Within SevenNet-0+D3(BJ) (machine-learned potential), Be2Cd3Se5 (Imm2, orthorhombic) is found to have a lowest optical phonon at the zone centre (negative if imaginary) of 29.73 cm⁻¹.

Within rVV10, C16H6S6 (C2/c) (at 1.5 GPa) is found to have a lowest optical phonon at the zone centre (negative if imaginary) of 38.75 cm⁻¹.

In8NAs4Sb3 (R3m, rhombohedral) was studied in PET-OMat-S (machine-learned potential), where its lowest optical phonon at the zone centre (negative if imaginary) equals 18.19 cm⁻¹.

Within GFN1-xTB (tight binding), PbGeSi4N8 (Pm) is found to have a lowest optical phonon at the zone centre (negative if imaginary) of 66.45 cm⁻¹.

Mg3Be2Se4Te (Imm2) was studied in PET-OMAD-S (machine-learned potential), where its lowest optical phonon at the zone centre (negative if imaginary) equals 38.06 cm⁻¹.

Within r²SCAN, dolomite MgCaC2O6 (-0.8% strain applied along the [11-20] axis) is found to have a lowest optical phonon at the zone centre (negative if imaginary) of 148.5 cm⁻¹, a mean electronic relative permittivity of 2.657 and a long-wavelength refractive index (mean over directions) of 1.630. Measurements on unstrained MgCaC2O6 (dolomite, R-3) find a refractive index of 1.6 (powder, at 589 nm, average over orientations).

Within MACE-MPA-0 (machine-learned potential), LiIr2AuO6 (R3) is found to have a lowest optical phonon at the zone centre (negative if imaginary) of 66.22 cm⁻¹.

V3Si5Ge (C2, monoclinic) was studied in GGA-PBEsol, where its lowest optical phonon at the zone centre (negative if imaginary) equals 144.7 cm⁻¹.

tetragonal CHN (at a pressure of 0.5 GPa) was studied in r2SCAN+D3(BJ), where its lowest optical phonon at the zone centre (negative if imaginary) equals 232.2 cm⁻¹.

Within MACE-MPA-0 (machine-learned potential), RuCaO4 (I41/amd, tetragonal) is found to have a lowest optical phonon at the zone centre (negative if imaginary) of 78.43 cm⁻¹.

Within rev-vdW-DF2, Bi2ZnTe (R3m, rhombohedral) is found to have a lowest optical phonon at the zone centre (negative if imaginary) of 23.07 cm⁻¹.

AlCoRuZr (F-43m, cubic) was studied in GGA-PBEsol, where its lowest optical phonon at the zone centre (negative if imaginary) equals 218.4 cm⁻¹.

Li3Nb4 (P6/mmm, hexagonal) was studied in HSE, where its lowest optical phonon at the zone centre (negative if imaginary) equals -132.2 cm⁻¹.

Within SevenNet-0 (machine-learned potential), RuFeZn4 (Pmmm) is found to have a lowest optical phonon at the zone centre (negative if imaginary) of 27.04 cm⁻¹.

C20H8Cl4N2 (P21/c, monoclinic) (at a pressure of 3 GPa) was studied in r2SCAN+D3(BJ), where its lowest optical phonon at the zone centre (negative if imaginary) equals 35.80 cm⁻¹.

Within PET-OMAD-S (machine-learned potential), ordered In0.25Sc0.125Al0.625N (Cm, monoclinic) is found to have a lowest optical phonon at the zone centre (negative if imaginary) of 89.12 cm⁻¹.

Within PET-OMat-S (machine-learned potential), Al6CuNiIr2 (Amm2, orthorhombic) is found to have a lowest optical phonon at the zone centre (negative if imaginary) of -68.91 cm⁻¹.

Rh3Pu (Pm-3m, cubic) (+2.4% (111) biaxial strain) was studied in GGA-PBEsol, where its lowest optical phonon at the zone centre (negative if imaginary) equals 72.17 cm⁻¹.

SrPbAsSbO6 (F-43m, cubic) was studied in MACE-MPA-0 (machine-learned potential), where its lowest optical phonon at the zone centre (negative if imaginary) equals -156.7 cm⁻¹.

Within PET-OMat-S (machine-learned potential), SnRh6Hf (P4/mmm, tetragonal) is found to have a lowest optical phonon at the zone centre (negative if imaginary) of 100.7 cm⁻¹.

SnGeSi2O8 (Pm) was studied in MACE-MPA-0 (machine-learned potential), where its lowest optical phonon at the zone centre (negative if imaginary) equals 152.3 cm⁻¹.

Within HSE, LaRu2Zn2C (P4/mmm) is found to have a lowest optical phonon at the zone centre (negative if imaginary) of 110.4 cm⁻¹.

Within MACE-MPA-0 (machine-learned potential), GdOH (R-3m, rhombohedral) is found to have a lowest optical phonon at the zone centre (negative if imaginary) of 96.99 cm⁻¹.

Within GGA-PBEsol, Al2CuCo (P4/mmm, tetragonal) (lattice fixed to that of RuCuAl2) is found to have a lowest optical phonon at the zone centre (negative if imaginary) of 138.8 cm⁻¹.